Within hybrid DFT (HSE06), Ge2Mg2Se3Te (space group Cm) is found to have a calculated band gap of 1.02 eV.